Calculated properties

bare W(110) slab, Hf atom (bonded to 4 F, and to W of the surface) of intact adsorbed HfF4, θ = 0.88 nm⁻² | r2SCAN+rVV10 | shortest bond length Hf-F 1.90 Å | longest bond length Hf-F 2.06 Å | bond length Hf-W (to the surface) 2.77 Å | height above the adsorbate-free surface's top heavy atom 2.4 Å
fluorinated m-HfO2(-111) slab with 18.3 F atoms per nm² of surface, surface Hf atom (bonded to 4 F and 4 O; 2.2 Å below the adsorbate-free surface's top heavy atom; one of 2 alike) beside intact adsorbed pyridine, θ = 0.76 nm⁻² | r2SCAN+rVV10 (remark: the surface is metastable, as it has a lower form; a bond of the surface opens) | shortest bond length Hf-F 1.89 Å | longest bond length Hf-F 2.25 Å | shortest bond length Hf-O 2.10 Å | longest bond length Hf-O 2.41 Å